DFT results

- gallium nitride (GaN) [P6_3mc], primary N recoil, wurtzite structure, bonded to 4 Ga, 192-atom cell at 0 K, kicked along [-0.79 -0.21 1 -0.34], 40° from pointing at a bonded neighbour, on a line that passes 1.2 Å from the Ga atom 1.5 Å ahead, one trajectory after a recoil of 42.8 eV: HSE06 on r2SCAN geometries (remark: not checked against measurements) E_stored (relaxed defect configuration) 7.91 eV
- ordered In0.5Ga0.5As, primary As recoil, CuAu-ordered zinc blende structure, bonded to 2 Ga and 2 In, 144-atom cell at 0 K, kicked along [-1 0.25 0.08], 41° from pointing at a bonded neighbour, on a line that passes 1.6 Å from the Ga atom 1.9 Å ahead, one trajectory after a recoil of 17.2 eV: HSE06 on r2SCAN geometries (remark: not checked against measurements) E_stored (relaxed defect configuration) 5.72 eV
- tungsten sulfide (WS2), primary W recoil, 2H polytype, bonded to 6 S, 150-atom cell at 0 K, at r2SCAN+rVV10's lattice, kicked along [-1 0.73 0.27 -0.02], 55° from pointing at a bonded neighbour, on a line that passes 0.8 Å from the W atom 3.1 Å ahead, one trajectory after a recoil of 51.4 eV: DFT-r2SCAN (remark: not checked against measurements) E_stored (relaxed defect configuration) 13.58 eV
- gallium phosphide (GaP) [F-43m], primary P recoil, bonded to 4 Ga, 144-atom cell at 0 K, kicked along [0.75 0.4 1], 54° from pointing at a bonded neighbour, on a line that passes 1.3 Å from the P atom 3.6 Å ahead, one trajectory after a recoil of 14.3 eV: PBEsol on r2SCAN geometries (remark: not checked against measurements) E_stored (relaxed defect configuration) 3.21 eV
- AlF3, recoiling F atom, α-AlF3 structure, bonded to 2 Al, 176-atom cell at 0 K, kicked along [-0.58 -0.37 0.94 1], 82° from pointing at a bonded neighbour, on a line that passes 0.9 Å from the F atom 2.8 Å ahead, one trajectory after a recoil of 18.8 eV: HSE06 on r2SCAN geometries (remark: not checked against measurements) E_stored (relaxed defect configuration) 5.36 eV
- O2Si, primary O recoil, α-quartz structure, bonded to 2 Si, 180-atom cell at 0 K, kicked about 3° off [10-10], 28° from pointing at a bonded neighbour, on a line that passes 0.8 Å from the Si atom 1.4 Å ahead, one trajectory after a recoil of 35.7 eV: PBEsol on r2SCAN geometries (remark: not checked against measurements) E_stored (relaxed defect configuration) 5.12 eV
- Sb2Te3, primary Te recoil, tetradymite structure, bonded to 3 Sb, 140-atom cell at 0 K, at r2SCAN+rVV10's lattice, kicked about 3° off [000-1], 121° from pointing at a bonded neighbour, on a line that passes 2.2 Å from the Sb atom 4.8 Å ahead: r2SCAN molecular dynamics (remark: not checked against measurements) excess energy of the relaxed damaged cell over the undamaged cell following a recoil of 10.9 eV 2.65 eV, excess energy of the relaxed damaged cell over the undamaged cell following a recoil of 11.9 eV 4.72 eV
- aluminum antimonide (AlSb) [F-43m], primary Al recoil, bonded to 4 Sb, 144-atom cell at 0 K, kicked along [-1 0.15 0.55], 46° from pointing at a bonded neighbour, on a line that passes 1.2 Å from the Sb atom 5.0 Å ahead, one trajectory after a recoil of 20.6 eV: HSE06 on r2SCAN geometries (remark: not checked against measurements) E_stored (relaxed defect configuration) 4.93 eV